Computed values

crystal; symmetry; system; method; result
Ti4Se6TeS; P1, no. 1; -; rVV10; formation energy per atom -1.07 eV/atom
Ba3NiRu2Ir3As6; F222, no. 22; +1.2% isotropic strain within the (100) plane; SOGGA; density of states N(E) averaged over approximately EF ± 0.4 eV 0.599 states/eV per atom